Q: What does r²SCAN give for Na3PSe4 [Pmn21]?
A: The calculated band gap is 2.4 eV.

Task: estimate the HSE06 result for Sn2Ge5Se7 [R-3m] (-3% biaxial strain in the (0001) plane).
Answer: calculated band gap 0.0 eV

Q: What does HSE06 give for orthorhombic Hg₂Cd₂STe₃ [Pmmm, no. 47]?
A: The calculated band gap is 0.0 eV.

Task: estimate the HSE06 result for monoclinic Ag₃P₁₁ [Cm, no. 8] (-1% biaxial strain in the (100) plane).
Answer: calculated band gap 1.4 eV

Q: What does HSE12 give for a freestanding sheet of NbSe₂Cl₂ (+2% uniaxial strain in its plane, at right angles to a shortest lattice vector, other dimensions held)?
A: The calculated band gap is 2.4 eV.

Q: What does r²SCAN give for rhombohedral Mg₃Y₄Sn [R-3m, no. 166] (-0.8% uniaxial strain along [11-20])?
A: The calculated band gap is 0.0 eV.

Task: estimate the N12 result for hexagonal Hf₂Zr₂Al₃ [P6/mmm, no. 191] (+2% biaxial strain in the (0001) plane, other dimensions held).
Answer: calculated band gap 0.0 eV

Task: estimate the r²SCAN result for Ti6Ga2O [Fm-3m] (remark: doubtful: the gap is so narrow that the bands may be crossed or inverted).
Answer: calculated band gap 0.1 eV

Q: What does r²SCAN give for FeCoSi [Pnma]?
A: The calculated band gap is 0.0 eV.

Q: What does HSE06 give for hexagonal BaLiBi [P6₃/mmc, no. 194] (+3.6% shear strain between [0001] and [1-100])?
A: The calculated band gap is 1.1 eV.

Q: What does evGW0@r2SCAN give for triclinic C₂₀H₂₀S₂ [P-1, no. 2] (at 1 GPa)?
A: The calculated band gap is 4.6 eV.

Task: estimate the HSE06 result for SrMnIn3 [Pm-3m] (+2% uniaxial strain along [001], other dimensions held).
Answer: calculated band gap 0.0 eV